S diffusion along the coincidence interface of Ir(111) with bcc Ta(110), matched at 6:5 surface cells, rotated by 19.5°, Ta strained by 0.8% and -1.3% by RPBE (remark: the same calculation in r2SCAN missed its lab check; an idealized interface; metastable, as the host can rebuild around the defect) -> energy of the S_Ir–V_Ir pair relative to the most stable S state there 0.43 eV